LDA on r2SCAN+rVV10 geometries run on a shorted capacitor of wurtzite Al0.67Sc0.33N (0001) between Pt(111) electrodes, 8 cation planes thick, ordered alloy with zigzag chains of the rarer cation, fcc Pt strained to fit the film, abrupt single-domain model, polarized from bottom to top, with one added N atom in the layer of cation plane 3 from the bottom, one per 55 Å², neutral cell (remark: not checked against measurements) finished: incorporation energy of the added N relative to N2 at 0 K, uncorrected = 2.37 eV